Simulation summary

We ran r²SCAN+rVV10 on Pt(001) bonded to V2O5(001) (remark: this method failed a lab check: a work of adhesion's change between two substrates) and found that its work of separation is 0.700 J/m^2, its adhesion work (no more than twice the surface energy of the metal) is 0.698 J/m^2 and its equilibrium wetting angle θ_eq is 136 deg.
When a tetragonal YB4(100)/trigonal CaO2H2(0001) stack is calculated with r²SCAN+rVV10, the shortest distance across the interface is 1.18 angstrom and the interfacial dipole shift is 2.01 eV.
When cubic Zn3Zr3N (Fd-3m) is calculated with r2SCAN, the net spin moment is 0.0 μ_B/atom.
When Cmm2 V2MoO8(010) on Fd-3m Si(110) is calculated with r²SCAN+rVV10, the work of separation is 2.54 J/m^2, the shortest distance across the interface is 1.68 angstrom and the interfacial dipole shift is 1.51 eV.
We ran r2SCAN on orthorhombic ScCu3O6 (Cmmm) and found that its net spin moment is 0.0 μ_B/atom.
We ran r²SCAN+rVV10 on a body-centered cubic W(110)/orthorhombic RbO(011) stack and found that its shortest distance across the interface is 3.60 angstrom and its interfacial dipole shift is 3.15 eV.
When W/InGaP2(110) is calculated with r²SCAN with HSE06 band edges (remark: this method failed a lab check: a barrier's change between two contacts on one III–V crystal; this method failed a lab check: a barrier's change between two nitrides or other such compounds on Si or Ge), the n-type barrier height is 0.682 eV and the p-type barrier height is 1.05 eV.
We ran r²SCAN+rVV10 with HSE06 band edges on Fm-3m CdF2(111) on P63mc ZnO(0001)A and found that its barrier height for holes going from CdF2 to ZnO is -2.16 eV and its barrier height for electrons going from ZnO to CdF2 is 0.539 eV.